First-principles data

rev-vdW-DF2 run on RhH(PF₃)₄ adsorbed on Rh(111) already carrying 5.1 P adatoms per square nanometre, in-plane cell area 1.57 nm² finished: longest Rh-P bond length in the adsorbate = 2.25 Å, longest F-P bond length in the adsorbate = 1.58 Å, d(Rh–H) in the adsorbate = 1.61 Å
rev-vdW-DF2 run on RhH(PF3)4 adsorbed on Si-terminated MnP-type RhSi(011) (axes b < a < c) precovered with 5.1 I per nm², in-plane cell area 1.58 nm² (remark: the search may have missed a lower arrangement of the layer) finished: longest Rh-P bond length in the adsorbate = 2.25 Å, longest F-P bond length in the adsorbate = 1.58 Å, d(Rh–H) in the adsorbate = 1.61 Å